First-principles data

Within r²SCAN+D3(BJ), InGa7Te2Se6 in P3m1 (at 6 GPa) (remark: doubtful: the gap is so narrow that the bands may be crossed or inverted) is found to have a calculated smallest valence-to-conduction band gap at the same k-point of 0.566 eV.